A substitutional chromium impurity at the aluminum site (Cr_Al) in AlN (charge -1, spin 2, about C3v symmetry, nucleus: Al with 4 N at 1.86 to 1.91 Å, 3.08 Å from the atom with the most spin, mean of 3 alike) was studied in r2SCAN on HSE06 geometries, where its ²⁷Al C_Q equals -3.70 MHz and its local spin population from Voronoi analysis equals 0.011 electrons.